{"formula": "rhombohedral TaSe2", "sg": "#166", "case": "uniaxial strain ε = +2.4% along [1-100]", "xc": "rSCAN", "density of states within about 0.2 eV of the Fermi level [states/eV per atom]": 0.562, "mean Fermi velocity [10⁵ m/s]": 4.879}